Computed values

r2SCAN+rVV10 predicts that platinum indium telluride (Pt₂InTe₃) [P3̄m1] has a states at the Fermi level per eV per atom of its element (Pt 5d) of 0.17, a states at the Fermi level per eV per atom of its element (In 5s) of 0.093, a states at the Fermi level per eV per atom of its element (In 5p) of 0.36, a states at the Fermi level per eV per atom of its element (Te 5s) of 0.029 and a states at the Fermi level per eV per atom of its element (Te 5p) of 0.19. r2SCAN meta-GGA gives Sc₂Ni₂Ag intermetallic [P4/mbm] a states at the Fermi level per eV per atom of its element (Sc 3d) of 0.92, a states at the Fermi level per eV per atom of its element (Ni 3d) of 0.37 and a states at the Fermi level per eV per atom of its element (Ag 4d) of 0.047. r2SCAN meta-GGA gives Mg2Pd13 [P-1] a states at the Fermi level per eV per atom of its element (Pd 4d) of 1.25. r2SCAN meta-GGA gives Mg₂Zr₃Au₃ intermetallic [P6₃/mcm] a states at the Fermi level per eV per atom of its element (Zr 4d) of 0.82 and a states at the Fermi level per eV per atom of its element (Au 5d) of 0.086. r2SCAN meta-GGA predicts that RhSn [P63/mmc] has a states at the Fermi level per eV per atom of its element (Rh 4d) of 0.33, a states at the Fermi level per eV per atom of its element (Sn 5s) of 0.051 and a states at the Fermi level per eV per atom of its element (Sn 5p) of 0.28. r2SCAN meta-GGA predicts that scandium nitride (Sc₆N₅) [C2/m] has a states at the Fermi level per eV per atom of its element (Sc 3d) of 0.33 and a states at the Fermi level per eV per atom of its element (N 2p) of 0.026. r2SCAN meta-GGA predicts that niobium zinc carbide (Nb₃ZnC) [Cmcm] has a states at the Fermi level per eV per atom of its element (Nb 4d) of 0.87, a states at the Fermi level per eV per atom of its element (Zn 3d) of 0.035 and a states at the Fermi level per eV per atom of its element (C 2p) of 0.047. r2SCAN meta-GGA gives Ba2In4Ga3Bi [P-4m2] a states at the Fermi level per eV per atom of its element (Ba 5d) of 0.22, a states at the Fermi level per eV per atom of its element (In 5s) of 0.078, a states at the Fermi level per eV per atom of its element (In 5p) of 0.26, a states at the Fermi level per eV per atom of its element (Ga 4s) of 0.046, a states at the Fermi level per eV per atom of its element (Ga 4p) of 0.28 and a states at the Fermi level per eV per atom of its element (Bi 6s) of 0.067.